Computed values

Q: What does HSE give for a lithium interstitial (Li(i)) in monoclinic WO3 (P21/c) (remark: a lower state may be missing; a less sure level; the host's gap is unsure; this method missed its lab check)?
A: The transition level above valence band (+1/0) is 3.01 eV and the transition level below conduction band (+1/0) is 0.10 eV.